Computed values

Ti-Nb-Mo compound TiNb$_{2}$Mo$_{5}$ (space group I4/mmm, no. 139) by PBEsol → density of electronic states g(E) within roughly 0.4 eV on either side of the Fermi level 0.764 states/eV per atom